Calculated properties

crystal	space group	system	functional	remark	ΔEf [eV atom⁻¹]	expt.
NbW3Te2S2Se4	-	sheet	DFT-PBEsol	-	-0.6	-
rhombohedral FeCo2Ni4	R-3m	-	DFT-PBEsol	-	0.0	-
cristobalite-type germanium dioxide	P41212	-	rSCAN	doubtful: it includes the strain energy of another functional's geometry	-1.7	GeO2 (phase not stated): formation enthalpy = -129.2 kcal/mol (298 K, apparently amorphous form, calorimetry)
rhombohedral ZnHgSeTe	R3m	-	DFT-PBEsol	-	-0.3	-
L12 Fe3Ga	-	-	DFT-PBE	doubtful: it includes the strain energy of another functional's geometry	-0.1	-
Cr2Si2Te5S	-	freestanding sheet	DFT-PBE	-	-0.2	-
trigonal Hf2Sn3S7Se3	P3m1	-	vdW-DF-cx	doubtful: it includes the strain energy of another functional's geometry	-1.0	-
orthorhombic tin dioxide (SnO2)	Pbca	-	PBE+D3	doubtful: it includes the strain energy of another functional's geometry	-1.4	SnO2 (P42/mnm): formation enthalpy = -137.8 kcal/mol (crystalline)